First-principles data

hydroxylated wurtzite ZnO(10-10) slab with surface densities of 3.0 terminal OH, 3.0 bridging OH and 3.0 H2O per nm², surface Zn atom (bonded to 4 O, and to O of the adsorbate; 1.4 Å below the adsorbate-free surface's top heavy atom) beside reacted HCOOH (split into CHO2 (on Zn) and H (on O)), θ = 0.75 nm⁻² | PBEsol ΔSCF on r²SCAN+rVV10 geometries (remark: other products may be lower) | core-level Zn 2p3/2 binding-energy shift (relative to the substrate's own line): 0.43 eV